Compound; Space group; Functional; Calculated smallest direct gap [eV]
Mg8SSe7; P3m1; evGW0@r²SCAN; 4.464
AuNCO; #148; B3LYP; 3.344